Ba5Se4Te (Immm) by DFT (PBEsol) → shear sound speed (polycrystalline) 2.046 km/s, Debye temperature from elastic constants 204.3 K
Co2ZrSi2 (I4/mmm) by r2SCAN+SOC → average DOS within approximately ±0.4 eV of the Fermi level 0.491 states/eV per atom
W3MoCr2 (P4/mmm), (101) surface, 8.7 Å film by MACE-MPA-0 (machine-learned potential) → γ_surf 3.5 J/m^2
vanadium ditelluride (R3m), isolated sheet, 4 layers by vdW-DF2 → net magnetic moment μ 0.3 μB per atom
Zr3RhCo2Ga3, slab cut parallel to the (10-10) plane, about 12 Å thick (on the ordered crystal's own axes) by r2SCAN meta-GGA → vacuum work function 4.0 eV
CoPd3Ni4 (I4/mmm), (100) surface, 5.5 Å film by r2SCAN meta-GGA → vacuum work function 4.8 eV
La2Y3 (R-3m), (11-20) surface, 5.4 Å film by HSE06 hybrid DFT → average DOS within approximately ±0.2 eV of the Fermi level 1.222 states/eV per atom
PtCu2 (P-3m1), (11-20) surface, 8.0 Å film by SevenNet-l3i5 (machine-learned potential) → γ_surf 1.7 J/m^2
In3GaS4 (P2/m), selenium substituting for sulfur (site 1 of 4), 1 in 16 by HSE06 hybrid DFT → calculated widest band gap in the vicinity of the Fermi level 2.314 eV, calculated E_gap (HOMO-LUMO) 2.314 eV
ScCu9Al2 (C2/m), neutral oxygen at an interstitial site, 36-atom cell by DFT (PBEsol) → average DOS within approximately ±0.4 eV of the Fermi level 0.390 states/eV per atom
Pd4Au3Sn (I4/mmm) by PET-OMAD-S (machine-learned potential) → Voigt–Reuss–Hill shear modulus 44.50 GPa, Young's modulus (Voigt–Reuss–Hill average) 122.6 GPa, single-crystal elastic constant C11 222.3 GPa, single-crystal elastic constant C12 116.9 GPa, single-crystal elastic constant C13 157.4 GPa, single-crystal elastic constant C33 197.1 GPa
Rh4ZnGe2 (P4/mmm), indium substituting for zinc, 1 in 4 by SevenNet-l3i5 (machine-learned potential) → ΔE_sub 1.0 eV
Ta2Ru5Rh (Amm2) by MACE-MPA-0 (machine-learned potential) → Voigt–Reuss–Hill shear modulus 112.1 GPa, Young's modulus (Voigt–Reuss–Hill average) 298.9 GPa, highest zone-center phonon frequency of the computed cell 214.4 cm⁻¹, mixing energy relative to TaRh3 and TaRu3 in the P63/mmc structure -5.221 meV/atom, Poisson's ratio (Voigt–Reuss–Hill average) 0.334, longitudinal sound velocity vl (polycrystalline) 5.758 km/s
Zr3CuAl3Ge2 (P-62m), Ga substituting for Ge, 1 in 6 by vdW-DF3-opt2 (remark: doubtful: it includes the strain energy of another functional's geometry) → ΔE_sub 0.2 eV
Mg2OS (I-42d) by MACE-MPA-0+D3(BJ) (machine-learned potential) → single-crystal elastic constant C44 42.02 GPa, Poisson's ratio (Voigt–Reuss–Hill average) 0.369, longitudinal sound velocity vl (polycrystalline) 6.489 km/s, shear sound speed (polycrystalline) 2.954 km/s, Debye temperature from elastic constants 390.0 K
Cu2CdGeTe4 (I-42m), Au substituting for Cu, 10% Au by ωB97X → calculated widest band gap in the vicinity of the Fermi level 4.843 eV, calculated E_gap (HOMO-LUMO) 4.843 eV
AuCu3Sn2Bi2 (P3m1), (11-20) surface, 6.4 Å film by DFT (PBEsol) (remark: doubtful) → average DOS within approximately ±0.2 eV of the Fermi level 0.444 states/eV per atom
lanthanum diselenide (P2_1/c), (001) surface, 12.6 Å film by DFT-LDA (remark: doubtful: it includes the strain energy of another functional's geometry) → γ_surf 0.9 J/m^2
AuInSn (F-43m), (110) surface, 7.0 Å film by r2SCAN meta-GGA → vacuum work function 4.4 eV
Hf4AuZnN2 (P-6m2), (11-20) surface, 4.8 Å film by HSE06 hybrid DFT → average DOS within approximately ±0.2 eV of the Fermi level 0.502 states/eV per atom
Ca3AuSn3Ge2 (P-62m), (10-10) surface, 13.0 Å film by HSE06 hybrid DFT → calculated energy band gap 0.0 eV
Ti2Cr2CuTe8 (Imm2) by AM05 → net magnetic moment μ 0.4 μB per atom
CrIr4, slab cut parallel to the (110) plane, about 8 Å thick ({210} on the underlying cubic axes) by r2SCAN meta-GGA → calculated energy band gap 0.0 eV
Re3SnS4Te4 (R3m), arsenic substituting for sulfur (next to 3 Re), 1 in 16 by HSE06 hybrid DFT (remark: doubtful: it includes the strain energy of another functional's geometry) → ΔE_sub 0.9 eV